1. La6P4TeSe in C2/m: HSE06 formation enthalpy -1.93 eV/atom
2. Ba2IrZnO6 in Fm-3m: PBEsol (remark: not the ground state) formation enthalpy -1.85 eV/atom
3. Cd₂GeSiAsP₃ in P1, #1: PBEsol formation enthalpy -0.13 eV/atom
4. ZnCdCa₂Te₄ in I4̄, #82: r2SCAN formation enthalpy -1.07 eV/atom
5. ordered Ba₀.₃₇₅Sr₀.₆₂₅Sn₂ in Pm, #6: PBEsol formation enthalpy -0.56 eV/atom
6. Ga₂Au₂Se₃Te in C2, #5: r²SCAN+D3(BJ) (remark: doubtful: it includes the strain energy of another functional's geometry) formation enthalpy -0.34 eV/atom
7. Rh₂BaSb in R3̄m, #166: MACE-MPA-0 (machine-learned potential) formation enthalpy -0.53 eV/atom
8. C2GeSi5 in Pmm2: LAK (remark: doubtful: it includes the strain energy of another functional's geometry) formation enthalpy 0.22 eV/atom
9. SrTlSCl in R3m, #160: RPA@r²SCAN formation enthalpy -1.85 eV/atom
10. ordered Mg₀.₇₅Zn₀.₂₅O in P6̄m2, #187: LDA formation enthalpy -2.65 eV/atom
11. ordered BaSe₀.₈Te₀.₂ in I4/m, #87: r²SCAN+rVV10 formation enthalpy -2.32 eV/atom
12. InTa₄GeN₂ in P6̄m2, #187: PBEsol formation enthalpy -0.61 eV/atom
13. AgIn5S8 in P-42m: PBEsol formation enthalpy -0.52 eV/atom
14. Pb₇S₂Se₂Te₃ in C2/m, #12: PBEsol formation enthalpy -0.46 eV/atom
15. AlLa₄Mg in P4/mmm, #123: HSE06 (remark: doubtful: it includes the strain energy of another functional's geometry) formation enthalpy -0.17 eV/atom
16. Zn₂MgO₃ in Immm, #71: LDA formation enthalpy -1.85 eV/atom